β-quartz GeO2 [P6_222, no. 180]; GGA-PBEsol (remark: doubtful); orientationally averaged effective hole mass (harmonic average): 3.475 m₀